Hf$_{11}$Ge$_5$O$_{32}$ (space group P-4) | DFT-r2SCAN | formation energy -3.18 eV/atom
double perovskite Ba2MnWO6 (space group Fm-3m) | DFT-HSE06 | calculated band gap 3.32 eV
TiSrK$_2$O$_4$ (space group I-4) | r²SCANh | volume 19.1 Å³/atom
TlAs$_3$O$_8$ (space group P-3) | r²SCANh | calculated band gap 3.64 eV
FeCs$_2$Br$_6$ (space group Fm-3m) | DFT-PBE | formation energy -1.04 eV/atom
PtSr$_2$GeO$_6$ (space group I4/m) | DFT-r2SCAN | formation energy -2.03 eV/atom
CrTi$_2$C$_3$ (space group Immm) | DFT-r2SCAN | formation energy -0.59 eV/atom
RuV(BO3)2 (space group R-3) | r²SCAN+U | formation energy -2.23 eV/atom